Q: What does HSE06 give for the Liᵢ[0] defect in monoclinic ordered Ga₁.₅Al₀.₅NAs [#6] (32-atom cell, chemical potentials of the pure elements) (remark: doubtful: it includes the strain energy of another functional's geometry)?
A: The E_form is -0.7 eV.